{"compound": "BiSb₃Se₆", "space_group": "R3m", "method": "DFT (r2SCAN)", "density [g/cm³]": 6.03, "energy above competing phases [meV/atom]": 21, "cohesive energy [eV/atom]": 2.81}
{"compound": "CaInI₃", "space_group": "Cmcm", "method": "hybrid DFT (HSE06)", "calculated least direct gap [eV]": 3.69, "calculated band gap with spin-orbit coupling [eV]": 3.41}
{"compound": "Ca₃InP₃", "space_group": "Pnma", "method": "hybrid DFT (HSE06)", "calculated band gap [eV]": 1.65}
{"compound": "V₃BO₆", "space_group": "Pnma", "method": "r2SCAN+U", "formation energy [eV per atom]": -2.58}